Calculated properties

Crystal & Symmetry & Case & Functional & Computed band gap [eV] \\
\hline
ruthenium(VIII) oxide (RuO$_4$) & C2/c & +2% (001) biaxial strain & r²SCAN+D3(BJ) & 2.60 \\
Ga$_3$NAs$_2$ & P3m1 & at the lattice parameters of Ga$_3$NP$_2$ & HSE06 hybrid DFT & 0.00 \\
HfMo$_8$ & I4/mmm & - & HISS & 0.00 \\
Sc2In3AlN6 & P3m1 & +1.2% biaxial strain in the (0001) plane & DD-r²SCANH & 2.24 \\